CrCoP(010) surface (space group Pnma), 3.5 Å thick layer by DFT-r2SCAN => net magnetization 1.2 μ_B/atom
Y5CuIn4 (space group P4/mmm) by DFT-HSE06 (remark: doubtful: it includes the strain energy of another functional's geometry) => formation energy -0.5 eV atom⁻¹
ScHf2ZrN4 (space group P2/m), neutral Hf-on-Sc antisite, 32-atom cell, from the pure elements by DFT-r2SCAN (remark: doubtful) => formation energy E_f 0.9 eV
HfRu3C (space group Pm-3m) by vdW-DF-cx => near-Fermi-level density of states (DOS, window half-width ≈ 0.4 eV) 0.335 states/eV per atom
Fe2Co5Ge(100) surface (space group Pbam), 7.3 Å thick layer by DFT-r2SCAN => surface energy γ 2.2 J/m2
Cs3Rb2I5, (100) film, about 8 Å thick ({211} on the underlying cubic axes), with Tl for the outermost Cs by sX-LDA => IP 5.9 eV
MgAl2Se4 (space group I-42m), antimony atom occupying a selenium lattice site, 1/20 substitution by DFT-HSE06 => calculated widest gap in the density of states around EF 1.358 eV, calculated E_LUMO − E_HOMO 1.358 eV, net μ_spin per cell 1 μB, largest atomic spin magnetic moment 0.350 μB
SrCaAuAg, (110) slab, roughly 8 Å in thickness, outermost Ag sites occupied by Cu by HISS => calculated energy gap 0.0 eV
Sc3RhCo2 (space group P4/mmm) by PBEsol+DMFT => largest local d moment surviving at long times in the paramagnet 0.217 μB, largest instantaneous d-shell moment m_inst 1.412 μB, quasi-particle mass in units of the bare band mass 1.411
ordered AgIn0.5Ga0.5SeTe(100) surface (space group C2), 15.6 Å thick layer by DFT-r2SCAN => EA 5.1 eV
La2Sb(001) surface (space group Pnma), 5.2 Å thick layer by DFT-r2SCAN => near-Fermi-level density of states (DOS, window half-width ≈ 0.2 eV) 1.623 states/eV per atom
Cu3AgHg2Si2Se4Te4 (space group C2) by MACE-MPA-0+D3(BJ) (machine-learned potential) => arithmetic mean of the Voigt and Reuss shear moduli 13.95 GPa, E_Hill 38.41 GPa, maximum zone-centre vibrational frequency of the computational cell 343.8 cm-1, ΔE_mix vs. Aem2 Cu2HgSiSe2Te2 and Aem2 Ag2HgSiSe2Te2 9.415 meV atom⁻¹, Poisson's ratio (Voigt–Reuss–Hill average) 0.376, polycrystalline P-wave velocity 3.329 km s⁻¹